First-principles data

When HfGe2Si3N8 in R-3m is calculated with PET-OMat-S+D3(BJ) (machine-learned potential), the lowest optical phonon at the zone centre (negative if imaginary) is 100.5 cm⁻¹, the mean lattice thermal conductivity at 300 K is 10.64 W/(m K), the lattice thermal conductivity across the c axis at 300 K is 8.030 W/(m K), the lattice thermal conductivity along the c axis at 300 K is 15.86 W/(m K) and the mean lattice thermal conductivity at 300 K with a single isotope of each element is 10.86 W/(m K).

We ran r2SCAN on MoRh3Ga2 in P4/mmm (remark: without LO-TO splitting) and found that its highest zone-center phonon frequency is 241 cm⁻¹.

We ran HSE06 on Ge3Si2C in I-4m2 (remark: doubtful) and found that its computed band gap is 0.21 eV.

When magnesium sesquicarbide (Mg2C3) in C2/m is calculated with LDA, the computed band gap is 1.54 eV.

When Ba4Sn2SeS7 in P1 is calculated with r2SCAN (remark: doubtful), the hole mass (harmonic mean over directions) is 0.669 m_e.

When AuAlS2 in R-3m is calculated with PBEsol, the highest zone-centre vibration of the computed cell is 472.5 cm⁻¹.

We ran SCAN on Zn3Se2Te in I-4m2 and found that its formation energy is -0.66 eV per atom.

When orthorhombic bismuth metasilicate in Cmc21 is calculated with HSE06, the computed smallest direct gap is 4.032 eV.